Computed values

1. silver telluride AgTe5 in Cmcm: rev-vdW-DF2 magnetic moment 0.00 μB per atom
2. PaMgCAs in P4/nmm: r2SCAN formation energy -0.68 eV per atom
3. Si6As8Se3 in P31m: r2SCAN+D4, without spin-orbit coupling, at 300 K density-of-states mass of the electrons 1.96 mₑ, density-of-states mass of the holes 0.88 mₑ
4. HgIn2Te2 in P21/m: Eliashberg theory (on r2SCAN's linear response, with PBEsol's spin-orbit correction) coherence length without defects in r2SCAN, with any correction for spin-orbit coupling 144 nm, product of λ and the phonons' mean square energy in r2SCAN, with any correction for spin-orbit coupling 54 meV², logarithmic mean energy of the phonons that couple in r2SCAN, with any correction for spin-orbit coupling 5.0 meV